First-principles data

optB88-vdW//rev-vdW-DF2 gives CH3C(CH2)C(CH2)CH2* → CH3C(CH)C(CH2)CH2* + H* on Ru(10-15) (remark: not checked against measurements) a ΔEr (each adsorbed species calculated separately) of -0.08 eV.
rev-vdW-DF2//r2SCAN+rVV10 predicts that the reaction N-H* + Ge2H6 → N-GeH3* + GeH4 on amorphous Si3N4 with 4.3 NH2 and 4.3 NH per nm² (1.16 nm² cell) (remark: not checked against measurements; its edge-sharing tetrahedra may be unusually reactive; one patch of a glass that a learned potential made; the slab has a lower form) has an energy change of reaction from isolated reactants to adsorbed products of -0.15 eV, a ΔEr for non-interacting reactants going to non-interacting products of 0.11 eV and a by-product desorption energy of 0.26 eV.
RPBE//rev-vdW-DF2 predicts that the conversion of SiN* to N* + Si* on a δ-Ni2Si(100) slab terminated by its Ni layer (bulk axes b < a < c) (remark: not checked against measurements; the surface itself rearranges) has a ΔEr (each adsorbed species calculated separately) of 0.23 eV.
r2SCAN+rVV10 predicts that the reaction Si-H* + SiMe3(NMe2) → Si-NMe2* + SiHMe3 (SiMe3(NMe2) = (dimethylamino)trimethylsilane) on Si(100)-(2×1), with one H on each dimer atom (1.18 nm² cell) (remark: not checked against measurements) has an energy change of reaction from isolated reactants to adsorbed products of -0.27 eV, a ΔEr for non-interacting reactants going to non-interacting products of -0.03 eV and a by-product desorption energy of 0.25 eV.
optB88-vdW//rev-vdW-DF2 gives the surface reaction MoOF4(ads) + H(ads) → MoOF3(ads) + HF(ads) on Mo(110) (remark: this method puts whole depositions too far uphill) a ΔEr (each adsorbed species calculated separately) of 1.13 eV.
RPBE//rev-vdW-DF2 predicts that H2(ads) → 2 H(ads) on Ir(111) covered with 2.9 CH2CHCH2 nm⁻² (in-plane cell area 1.03 nm²) (remark: not checked against measurements) has a ΔEr (each adsorbed species calculated separately) of -0.60 eV.
optB88-vdW//rev-vdW-DF2 predicts that the reaction Ti(N(CH3)2)Cl2* → Ti(N(CH3)2)Cl* + Cl* on Si-terminated C54-TiSi2(111) (remark: this method puts whole depositions too far uphill) has a ΔEr (each adsorbed species calculated separately) of 0.36 eV.
rev-vdW-DF2//r2SCAN+rVV10 predicts that the reaction [C2F3O2]* + Ru(EtCp)2 → EtCp* + [C2F3O2]Ru(EtCp) (Ru(EtCp)2 = bis(ethylcyclopentadienyl)ruthenium) at a full inhibitor layer of CF3COOH (bound by CF3COOH + OH* → C2O2F3* + H2O; 3.4 per nm²), less one molecule per cell, on a-SiO2 with an OH site density of 4.1 sites/nm² (A = 1.45 nm² per cell) (remark: not checked against measurements; one patch of a glass that a learned potential made; the by-product is still bonded; the slab has a lower form) has an energy of reaction for forming the intermediate from isolated reactants (by-product not yet released) of 1.62 eV.
r2SCAN+rVV10 predicts that the reaction AsH2* + H* → AsH* + H2(g) (elimination from an adsorbed fragment; the group's H leaves with the other site's H) at the two atoms of one dimer (Ge-AsH2 and Ge-H) on Si(001)-(2×1) with all other surface sites capped by H (A = 2.36 nm² per surface cell) (remark: not checked against measurements) has an E_rxn to the isolated products, best site sampled of 0.85 eV.
RPBE//rev-vdW-DF2 gives the reaction W(Cp)* → W(cyclo[CCHCHCHCH])* + H* on W(110) (remark: this method puts whole depositions too far uphill) a ΔEr (each adsorbed species calculated separately) of 0.32 eV.
rev-vdW-DF2//r2SCAN+rVV10 gives the reaction C6H11* + H2O → C6H12O + H* at a full inhibitor layer of 3-hexyne (bound by hexyne + H* → C6H11*; 3.0 per nm²) on hydroxylated ZrO2(-111) in the monoclinic phase, with 4.5 bridging OH/nm² (A = 1.33 nm² per cell) (remark: r2SCAN+rVV10 missed its lab check on layers' densities and losses) an energy change of reaction from isolated reactants to adsorbed products of -0.24 eV, a ΔEr for non-interacting reactants going to non-interacting products of 0.45 eV and a by-product desorption energy of 0.69 eV.
r2SCAN+rVV10//rev-vdW-DF2 predicts that CH3CH2CHCH2* → CH3CHCHCH2* + H* on Rh(211) (remark: not checked against measurements; the slab's lower magnetic state isn't used) has a ΔEr (each adsorbed species calculated separately) of -0.60 eV.
r2SCAN+rVV10//rev-vdW-DF2 gives breakdown of CH2NH2 already adsorbed on cobalt (0001) into CH2* and NH2* (remark: not checked against measurements) a ΔEr (each adsorbed species calculated separately) of -0.14 eV.
r2SCAN+rVV10//rev-vdW-DF2 predicts that Si2Cl6* → SiCl2SiCl3* + Cl* on the Si-terminated (10-11) surface of hexagonal MoSi2 (remark: not checked against measurements) has a ΔEr (each adsorbed species calculated separately) of -0.96 eV.
optB88-vdW//rev-vdW-DF2 predicts that the loss of the CH3N(CH3)CH2CHN(CH3)CH3 ligand from Co(CH3N(CH3)CH2CHN(CH3)CH3)* to give Co* + CH3N(CH3)CH2CHN(CH3)CH3* on the Si termination of CoSi2(111) (remark: this method puts whole depositions too far uphill) has a ΔEr (each adsorbed species calculated separately) of 0.32 eV.
optB88-vdW//rev-vdW-DF2 predicts that the reaction Ti(N(CH3)2)2(CH3)Cl* + H* → Ti(N(CH3)2)2Cl* + CH4* on Al-terminated γ-TiAl(110) (remark: this method puts whole depositions too far uphill) has a ΔEr (each adsorbed species calculated separately) of -0.13 eV.
r2SCAN+rVV10//rev-vdW-DF2 gives SiCl(ads) + H(ads) → HCl(ads) + Si(ads) on Si-terminated NbSi2(10-12) (remark: not checked against measurements) a ΔEr (each adsorbed species calculated separately) of 1.75 eV.
r2SCAN+rVV10//rev-vdW-DF2 gives AlH2I(a) → AlHI(a) + H(a) on RhAl(110)-Al/Rh (remark: this method puts whole depositions too far uphill; a bond is so stretched that an adsorbate may be little more than its pieces) a ΔEr (each adsorbed species calculated separately) of -0.16 eV.
RPBE//rev-vdW-DF2 predicts that CH3CH2CH2* → CH3CHCH2* + H* on Ni(111) (remark: not checked against measurements) has a ΔEr (each adsorbed species calculated separately) of -0.27 eV.
HSE06-D3(BJ)//r2SCAN+rVV10 with a CCSD(T) cluster correction predicts that the reaction Br* + H* → HBr(g) (recombinative desorption) at two bonded surface atoms (Ge-Br and Sn-H) on otherwise H-covered Ge(110) (1.36 nm² cell) (remark: not checked against measurements) has a net reaction energy to the desorbed, separated products of 1.86 eV, a ΔEr to the adsorbed product state, prior to desorption of 1.55 eV and a product desorption energy of 0.31 eV.
r2SCAN+rVV10//rev-vdW-DF2 predicts that CH3CCH2(ads) → CH3CCH(ads) + H(ads) on Al-terminated θ-phase CuAl2(001) (remark: not checked against measurements) has a ΔEr (each adsorbed species calculated separately) of 0.55 eV.
RPBE//rev-vdW-DF2 predicts that breakdown of Pt(CH3)(CO) already adsorbed on platinum (111) into Pt(CH3)* and CO* (remark: this method puts whole depositions too far uphill) has a ΔEr (each adsorbed species calculated separately) of 0.02 eV.
RPBE//rev-vdW-DF2 predicts that chlorine transfer from adsorbed bis(cyclopentadienyl)scandium chloride to adsorbed Al(CH3)2Cl giving surface-bound ScCp2 and Al(CH3)2Cl2 on Al3Sc(111) terminated by aluminum and scandium (remark: this method puts whole depositions too far uphill) has a ΔEr (each adsorbed species calculated separately) of 0.71 eV.
optB88-vdW//rev-vdW-DF2 gives the reaction cyclo[CH(SiCl3)CHCHCHCH]* → (Cp)* + SiCl3* on Si-terminated PtSi(011) (axes b < a < c) (remark: not checked against measurements) a ΔEr (each adsorbed species calculated separately) of 0.07 eV.